1. orthorhombic AuPd₂Ra₂ (space group No. 63): DFT (r2SCAN) shear modulus of elasticity 16 GPa, modulus of elasticity in tension 44 GPa
2. CsHgAlTe3 (space group P21/c), temperature: 300: DFT (r2SCAN) r2SCAN Boltzmann-transport lattice thermal conductivity κl along the best-conducting direction at 300 K 0.35 W/(m·K), directionally averaged lattice thermal conductivity κl at 300 K for a monoisotopic composition (Peierls–Boltzmann equation, r2SCAN) 0.22 W/(m·K), proportion of heat-carrying phonon scattering due to four-phonon interactions in an r2SCAN BTE calculation at 300 K 17.0 %, κ-weighted median phonon MFP (r2SCAN, BTE, 300 K) 10.0 nm, κL along a at 300 K (BTE, r2SCAN) 0.19 W/(m·K), b-axis lattice thermal conductivity at 300 K from the Boltzmann transport equation with r2SCAN 0.14 W/(m·K)